First-principles data

PBEsol (partly with r2SCAN force constants) + T-matrix and Boltzmann transport predicts that interstitial Mg in bixbyite In2O3 in Ia-3 (charge +2, no free-carrier scattering, 1e20 defects/cm³, 300 K, relaxation-time approximation) (remark: the same calculation in r2SCAN missed its lab check on dopants that give free carriers; the defect's scattering is probably a little low) has a phonon frequency (below which 50% of the heat is carried) of 1.3 THz and a phonon mean free path (below which 50% of the heat is carried) of 140 nm.
r2SCAN predicts that interfacial N in the Mo(110)/Ta-TaN(0001) coincidence interface (Ta-terminated TaN, WC structure type) (energetically preferred site, 1.05 nm² of interface per solute atom, 15:14 surface cells matched at 0.4°, mismatch strain of 1.4% and -0.7% taken up by TaN) (remark: an idealized interface, with no sites tried inside the TaN) has a shortest N-Mo distance from the solute of 2.06 Å, a shortest N-Ta distance from the solute of 2.09 Å, a Bader charge of the N solute of -1.73 e and a Voronoi volume of the N solute of 9.6 Å³.
r2SCAN+rVV10 predicts that ZnCl₂ on the clean wurtzite ZnO(101̄0) surface (molecular adsorbate, areal density 0.75 nm⁻²) has a shortest bond from adsorbate Zn to surface Zn of 2.59 Å, a shortest bond from adsorbate Cl to surface Zn of 2.44 Å, a shortest bond from adsorbate Zn to surface O of 2.01 Å and a largest change in Zn-Cl bond length on adsorption of 0.241 Å.
r2SCAN gives an O atom (neighbours Ga at 1.87 Å (which has 5 O), In at 2.09 Å (4 O), In at 2.19 Å (5 O); 1.52 Å from the defect) at an O vacancy (charge +2; the missing O was bonded to 2 In, 1 Ga and 1 Zn; nearest metals In at 2.1 Å, Zn at 2.4 Å, Ga at 2.4 Å, In at 2.7 Å and In at 3.5 Å) in amorphous In-Ga-Zn oxide (In:Ga:Zn = 2:1:1) (remark: not checked against measurements; a learned potential made the glass; the structure isn't a minimum in HSE06; without the cell's charged background, about 0.2 eV higher per unit of positive charge; with the core hole its sign may differ) an initial-state O 1s binding-energy shift (relative to its element's mean in the defect-free film) of 0.65 eV and an initial-state O 1s binding-energy shift (relative to the same atom without the defect) of 0.69 eV.
r2SCAN with semicore states predicts that an O atom (bonded to 2 In and 1 Ga at 1.87 to 2.16 Å) in In-Ga-Zn oxide (amorphous, 3:1:1 metal atomic ratio) (defect-free, melt-quenched sample 4) (remark: such values missed their lab check; a learned potential made the glass; the sign means little, as η is near 1) has a quadrupole coupling C_Q of ¹⁷O of 3.55 MHz.
B3LYP-D4/C-PCM predicts that the second transition state in the aqueous cleavage of the Si-O bond of Si(OH)3-OSi(OH)3 (a cluster model of SiO2) by water (helped by ethylenediamine) (3 further explicit waters, etchant at 1 mol/L, associative path; at this point: Si-O breaks) has a Si-O distance (bond to the leaving group) of 2.207 Å and a magnitude of the imaginary frequency of 150 cm-1.
r2SCAN with semicore states gives an O atom (bonded to 1 In and 2 Zn at 1.92 to 2.04 Å) in InGaZnO₄ in the amorphous state (defect-free, melt-quenched sample 7) (remark: such values missed their lab check; a learned potential made the glass) a quadrupole coupling C_Q of ¹⁷O of 5.77 MHz.
DD-PBE0 on HSE06 geometries gives interstitial Si in beta-Si3N4 in P63/m (charge -1, spin 1/2, about Cs symmetry, nucleus: Si with 1 N at 2.08 Å and 1 Si at 2.28 Å, part of the defect and with the most spin) (remark: the isotropic part lacks core polarization) an isotropic ²⁹Si hyperfine coupling a of 18.2 MHz and an axial ²⁹Si hyperfine coupling b (A∥ = a + 2b) of -81.3 MHz.
PBEsol + Boltzmann transport with a constant mean free path gives AlZr₂ in I4/mcm (structure optimized with r2SCAN) (remark: not checked against measurements) a transverse orbital magnetoresistance Δρ/ρ (averaged over three axes, with field times mean free path at 100 T nm) of 3.0 %, a transverse orbital magnetoresistance Δρ/ρ (averaged over three axes, with field times mean free path at 1000 T nm) of 65 %, a longitudinal orbital magnetoresistance Δρ/ρ (averaged over three axes, with field times mean free path at 100 T nm) of 1.7 % and a longitudinal orbital magnetoresistance Δρ/ρ (averaged over three axes, with field times mean free path at 1000 T nm) of 22 %.
rev-vdW-DF2//r2SCAN+rVV10 predicts that the reaction Co(Me2amd)2* → Co vacancy + Co(Me2amd)2(g) (Me2amd = N,N'-dimethylacetamidinate) at a top Co atom (originally bonded to 5 Cl) on (101̄4)-oriented CoCl₂ surface (1.49 nm² supercell) (remark: not checked against measurements; another spin state is close in energy; its electronic state is in doubt) has a desorption energy of the etch product of 1.73 eV.
RPBE on r2SCAN+rVV10 geometries predicts that one Nb atom on defect-free freestanding single-layer 1H-WS₂ (remark: the same calculation in r2SCAN+rVV10 missed its lab check; a lower state that displaces an atom of the sheet isn't counted) has a binding energy (at its deepest site, against the free atom, positive if bound) of 1.60 eV.
scalar-relativistic r2SCAN predicts that a free pair of neutral carbon and nickel atoms (lowest electronic state found, interaction energy divided by the bare nuclear Coulomb repulsion) (remark: not checked against measurements) has a screening function (1.4 Å apart) of -0.00180.
DD-PBE0 on HSE06 geometries gives a C-for-O substitution (CO) in β-Ga₂O₃ (charge +1, spin 1/2, on the O site with 3 Ga at a mean 1.87 Å, about Cs symmetry, nucleus: O with 4 Ga at 1.83 to 2.10 Å, 2.72 Å from the atom with the most spin, mean of 2 alike) (remark: this charge is never the stable one) an isotropic ¹⁷O hyperfine coupling a of -13.6 MHz, an axial ¹⁷O hyperfine coupling b (A∥ = a + 2b) of -7.49 MHz, a quadrupole coupling eQVzz/h of ¹⁷O of -2.57 MHz and a net spin on the atom (in its Voronoi cell) of 0.042 electrons.
rev-vdW-DF2//r2SCAN+rVV10 predicts that the reaction CH3(g) + H* → CH4(g) (abstraction by a radical) at a surface C atom on H-covered (0001̄) surface of 4H-SiC (0.98 nm² supercell) (remark: not checked against measurements) has an adsorption energy before reaction (negative if bound) of -0.12 eV, a reaction energy (from the separated reactants to the separated products) of -0.37 eV, a reaction energy (from the separated reactants to the adsorbed products, before desorption) of -0.51 eV and a desorption energy of the gaseous product of 0.14 eV.
RPBE gives Si–vacancy pair on the Os sublattice in OsSi in Pm3̄m (remark: the same calculation in r2SCAN missed its lab check on diffusion in compounds; its lowest form is 2 × Os vacancy plus Si interstitial) an effective formation energy (stoichiometric crystal at 300 °C) of 3.32 eV.
ωB97M-V/C-PCM//B3LYP-D4 predicts that Si-O bond scission in Si(CH₃)₃-OSiH₃ (low-k OSG cluster model) by aqueous HF in the presence of H₃PO₄ (reactants plus 3 explicit H2O, preformed etchant complex conc. 1 M, direct non-adduct route) (remark: this method missed its lab check) has a Gibbs energy of the reactant complex relative to the separated reactants (25 °C) of 30.0 kJ/mol, a Gibbs energy of the transition state relative to the separated reactants (Si-F forms, Si-O breaks and 4 H transfers, 25 °C) of 118.0 kJ/mol and a Gibbs energy of the product complex relative to the separated reactants (25 °C) of 32.7 kJ/mol.
HSE06-D3(BJ) on r2SCAN+rVV10 geometries gives one F atom on free-standing monolayer 1H-MoS2 with O in place of one S of the upper face (at the transition state for passing through) a net spin moment of 1 μB and a computed gap between the filled and empty levels at Γ (in a periodic sheet of 81 atoms) of 0.96 eV.
HSE06 gives interstitial H near the interface of amorphous HfO2 on amorphous Al2O3 (4.6 Å into the amorphous Al2O3 from interface 2, bonded to 1 O at charge +1, bonded to 2 Al at charge -1) (remark: one site in one model; a metastable level; this method missed its lab check) a transition level above valence band of amorphous HfO2 (+1/0) of 5.30 eV, a transition level below conduction band of amorphous HfO2 (+1/0) of 0.25 eV, a transition level above valence band of amorphous Al2O3 (+1/0) of 5.24 eV, a transition level below conduction band of amorphous Al2O3 (+1/0) of 0.20 eV, a transition level above valence band of amorphous HfO2 (0/-1) of 2.21 eV and a transition level below conduction band of amorphous HfO2 (0/-1) of 3.35 eV.
ωB97X-D3(BJ) gives gaseous NiCl2(AsH3)⁺ (doublet, cation of: (arsine)dichloronickel) a zero-point energy of 0.795 eV, a lowest harmonic wavenumber of 36 cm-1 and a highest harmonic wavenumber of 2424 cm-1.
DD-RSH-CAM predicts that Si on Te's site in 2H-MoTe2 in P63/mmc has a highest stable charge of 0.00 e.
r2SCAN on r2SCAN+rVV10 geometries gives a Hf atom (in C10H11HfO; bonded to O and 10 C, and to O of the surface) of the adsorbed product of the step O-Hf(C5H5)2Cl* + H2O → O-Hf(C5H5)2(OH)* + HCl (earlier: HfCp2Cl2 binds at O-H and loses Cl as HCl) on α-cristobalite SiO₂(101) surface with 4.9 single silanol groups per nm² (θ = 0.61 nm⁻²) (remark: the product may have lower forms) a Bader charge of Hf (ground state) of 2.35 e, a Bader charge of Hf (with the core hole, counting its charge) of 2.31 e and an adsorbate's gain of Bader electrons with the core hole (which overstates the charge transfer) of 0.20.
ωB97M-V/SMD//B3LYP-D4 with no outer waters gives aqueous [Fe(C3H4N2)(H2O)5]²⁺ (octahedral, quintet, ligand bound by 1 ring N, protonated at ring N; ligand, in any protonation state: pyrazole) an intrinsic atomic orbital charge on Fe of 1.43 e, an intrinsic atomic orbital charge on the pyrazole ligand of 0.12 e, a mean intrinsic atomic orbital charge per water ligand of 0.09 e, an intrinsic atomic orbital charge on the most positive H of 0.437 e and a spin population on Fe of 3.79.
rev-vdW-DF2 gives CH₃CHCHN(CH₃)CH₃(ads) on Al-terminated CuAl₂(001), θ phase (remark: this method missed its lab check) an adsorption energy (negative if bound) of -1.58 eV and a formation energy (against CH4(g), NH3(g) and H2(g)) of 3.41 eV.
ωB97M-V/SMD//B3LYP-D4 with no outer waters gives [Ge(C₂H₄NO₂)(OH)₄]⁻(aq) (octahedral, singlet, ligand bound by 1 amine N and 1 carboxyl O; ligand, in any protonation state: glycinate) a Wiberg bond order from Ge to the ligand's carboxyl O of 0.39, a Wiberg bond order from Ge to the ligand's amine N of 0.38, a lowest Wiberg bond order from Ge to hydroxide of 0.59 and a highest Wiberg bond order from Ge to hydroxide of 0.62.